Crystal  Space group  System  Theory  Result
trigonal Al4TeSeS2  P3m1  -  HSE  calculated widest gap near the Fermi level 1.288 eV; calculated gap between filled and empty levels 1.288 eV
tetragonal AlAsS2Se2  P-4  germanium substituting for arsenic, 1 in 4  PBE+D3  calculated widest gap near the Fermi level 1.012 eV; calculated gap between filled and empty levels 0.000 eV
tetragonal ordered Hf0.5Zr0.5O2  I41/a  neutral zirconium self-interstitial, 24-atom cell  r²SCAN  calculated widest gap near the Fermi level 2.685 eV; calculated gap between filled and empty levels 0.955 eV
Mo2SSe3  P3m1  neutral Se vacancy (site 2 of 3), 24-atom cell  HSE06@PBE  calculated widest gap near the Fermi level 0.746 eV; calculated gap between filled and empty levels 0.746 eV
cubic germanium(IV) nitride (Ge3N4)  I-43d  bismuth substituting for germanium, 16.7% Bi  HSE  calculated widest gap near the Fermi level 0.622 eV; calculated gap between filled and empty levels 0.000 eV
Mg2SiGeO6  R3  In substituting for Si, 1 in 4  HSE  calculated widest gap near the Fermi level 5.387 eV; calculated gap between filled and empty levels 0.000 eV; net spin moment of the cell 1 μB; largest spin moment on one atom 0.097 μB
monoclinic Ti2N2O  Cc  carbon substituting for nitrogen (site 1 of 2), 25% C  mBJ  calculated widest gap near the Fermi level 1.077 eV; calculated gap between filled and empty levels 1.077 eV
orthorhombic SnGe3Si2N8  Imm2  boron substituting for silicon, 1 in 4  GGA-PBEsol  calculated widest gap near the Fermi level 1.532 eV; calculated gap between filled and empty levels 0.000 eV